Computed values

Q: What does CCSD(T)//ωB97X-D3(BJ) give for SiH2I2 + SiF2 → SiH2ISiF2I (insertion, gas phase)?
A: The reaction enthalpy at 298 K is -129.9 kJ/mol.

Task: estimate the r2SCAN+rVV10 result for the band of the bend of OH bonded to two Hf (the 2nd highest in wavenumber of 3 such; one mode per cell) at the reacting site after the step N-H* + HfCl4 → N-HfCl3* + HCl on aminated monoclinic HfO2(001) with 3.8 bridging NH2 and 3.8 bridging OH per square nanometre (1.1 nm² cell) (remark: such values missed their lab check in r2SCAN+rVV10; the product may have lower forms).
Answer: harmonic wavenumber 1227 cm-1 and harmonic wavenumber with D in place of H 886 cm-1

Q: What does r2SCAN+rVV10 give for the reaction Sc* + 3 F* + 3 HI(g) → Sc vacancy + ScI3(g) + 3 HF(g) at a top Sc atom (originally bonded to 6 F) on ScF3(100) at its sixfold site (1.62 nm² cell) (remark: this method missed its lab check on which materials etch; includes a rearrangement of the surface; the vacancy's form may be peculiar to r2SCAN+rVV10)?
A: The overall reaction energy per atom removed is 5.19 eV.

Task: estimate the r²SCAN result for an ordered alloy with Y substituting for 1 of 16 Ru atoms in ruthenium (Ru) in P63/mmc, #194 (neutral Ru15Y cell of symmetry P-6m2, in tension along [0001], other stresses relaxed) (remark: run without spin, though a magnetic state lies lower at the highest stress).
Answer: distance between the Ru-Ru neighbours that the load stretches most (at 0% tensile strain) 2.691 Å, distance between the Ru-Ru neighbours that the load stretches most (at 1% tensile strain) 2.710 Å, distance between the Ru-Ru neighbours that the load stretches most (at 2.5% tensile strain) 2.739 Å, distance between the Ru-Ru neighbours that the load stretches most (at 5% tensile strain) 2.796 Å, distance between the Ru-Ru neighbours that the load stretches most (at 7.5% tensile strain) 2.879 Å and distance between the Ru-Ru neighbours that the load stretches most (at 10% tensile strain) 2.989 Å

Task: estimate the GGA-PBEsol result for Sc substituting for Cu at the Σ5 (210)[001] symmetric tilt grain boundary in fcc Cu (one Sc atom per 0.14 nm² of boundary, pulled along its normal at 0 K with the lateral lattice held, 30-site bicrystal 3.6 Å across at its narrowest with boundaries 12 Å apart, strain counted from the clean bicrystal's length, tension positive).
Answer: normal stress (at 0% strain) -2.9 GPa, normal stress (at 3% strain) 3.4 GPa, normal stress (at 6% strain) 8.7 GPa, normal stress (at 9% strain) 11.4 GPa, normal stress (at 12% strain) 12.5 GPa and normal stress (at 15% strain) 12.7 GPa

Task: estimate the r2SCAN with HSE06 band edges result for Cd_Si in hafnon (hafnium silicate) (in the growth that favours it most, with chemical potentials relative to the elements of -1.51 eV for Cd and -7.1 eV for Si) (remark: not converged with the cell's size; not checked against measurements).
Answer: formation energy with Fermi level at valence band top (charge +2) 3.55 eV, formation energy with Fermi level at valence band top (charge +1) 4.42 eV, formation energy with Fermi level at valence band top (charge 0) 6.30 eV, formation energy with Fermi level at valence band top (charge -2) 10.29 eV, formation energy with Fermi level at valence band top (charge -3) 17.47 eV and formation energy with Fermi level in mid gap 3.05 eV

Q: What does GGA-PBEsol give for amorphous Ru45Si30O25 (a-Ru45Si30O25) (melt-quenched) (remark: its elements have begun to separate, so it may depend on the cell's size; a learned potential made the glass)?
A: The density is 7.10 g/cm³.

Q: What does PW6B95-D3(BJ)//ωB97X-D3(BJ) give for the entrance-channel complex of the gas-phase RuF5 + HBr → RuBrF4 + HF protolysis (quartet) (remark: not checked against measurements)?
A: The enthalpy at 298 K relative to the separated reactants is -74.2 kJ/mol.

Q: What does r2SCAN+rVV10 give for the etch step (*O)Si(CH3)3 + HF(g) + NH3(g) → *OH + NH3(g) + SiF(CH3)3(g) (HF breaking the last Si-O back bond, with NH3 as the proton's relay) on trimethylsilylated α-cristobalite SiO2(101) with 2.4 OSiMe3 and 2.4 OH per nm² (1.63 nm² cell) (remark: not checked against measurements)?
A: The reaction energy (from the separated reactants to the separated products) is -0.41 eV, the reaction energy (from the separated reactants to the adsorbed products, before desorption) is -1.48 eV and the desorption energy of both gaseous products is 1.07 eV.

Task: estimate the r²SCAN result for interstitial H near SiO2-covered polar faces of GaN (1.5 Å into the amorphous SiO2 from interface 1, the Ga face, (0001), of GaN against SiO2, bonded to 1 O at charge +1, bonded to 1 Ga at charge -1, Fermi level at the VBM of GaN, against H2 molecules) (remark: one site in one model; not checked against measurements).
Answer: formation energy (charge +1) -2.00 eV and formation energy (charge -1) 1.76 eV

Q: What does r²SCAN give for an In atom (bonded to 6 O and 1 H; to 6 O without the defect; 2.43 Å from the defect) at interstitial H (charge -1; as H on metal; nearest metals In at 2.0 Å, In at 2.1 Å, In at 2.1 Å, In at 2.4 Å and In at 4.0 Å) in amorphous oxide of In and Ga in the atomic ratio 3:1 (remark: not checked against measurements; a learned potential made the glass; usually not the lowest form at this charge; without the cell's charged background, about 0.2 eV higher per unit of positive charge; with the core hole its sign may differ)?
A: The initial-state In 1s binding-energy shift (relative to its element's mean in the defect-free film) is -0.11 eV and the initial-state In 1s binding-energy shift (relative to the same atom without the defect) is -0.02 eV.

Task: estimate the HSE result for the H_i–Ca_Al complex in α-alumina in R-3c, #167 (charge +2, spin 1, about C1 symmetry, nucleus: O with 4 Al at 1.87 to 2.19 Å and 1 O at 2.15 Å, with the most spin).
Answer: net p spin on the atom (in its PAW sphere) 0.451 electrons

Task: estimate the r²SCAN result for cadmium sulfide (CdS) in P63mc, #186 (wurtzite structure, in tension along [0001], other stresses relaxed) (remark: on a k-mesh that may miss the band edges).
Answer: theoretical band gap (at 20% tensile strain) 0.96 eV

Q: What does r²SCAN give for α-Ga2O3 (R-3c) with Ta on 1.56% of the Ga sites (6.5×10²⁰ cm⁻³) (periodic array of neutral dopants, at the undoped r2SCAN lattice, a competing form, site symmetry 3) (remark: not checked against measurements)?
A: The energy relative to the preferred form with site symmetry 1 is 0.08 eV, the mean nearest-neighbor distance of Ta is 2.012 Å, the shortest nearest-neighbor distance of Ta is 1.951 Å, the longest nearest-neighbor distance of Ta is 2.074 Å, the displacement of Ta from the lattice site is 0.03 Å and the magnetic moment per dopant is 0.50 μB.

Q: What does harmonic transition-state theory on RPBE//rev-vdW-DF2 give for the reaction Si3H8* → SiH3SiHSiH3* + H* on Si-terminated IrSi(011) (axes b < a < c) precovered with 4.4 PF3 per nm² (1.57 nm² cell) (remark: an adsorbate has partly split)?
A: The log10 of the backward rate constant in s⁻¹ (300 °C, per site at unit coverages) is -0.5.

Q: What does HSE06 on r2SCAN geometries give for an O atom (bonded to 1 In and 3 Zn; 2.90 Å from the defect) at an O vacancy (charge 0; the missing O was bonded to 2 In and 1 Zn; nearest metals Zn at 1.2 Å, In at 1.9 Å, In at 2.1 Å, Zn at 3.2 Å and Zn at 3.4 Å) in amorphous oxide of In and Zn in the atomic ratio 1:3 (remark: such values missed their lab check; a learned potential made the glass; the sign means little, as η is near 1)?
A: The quadrupole coupling C_Q of ¹⁷O is -1.19 MHz.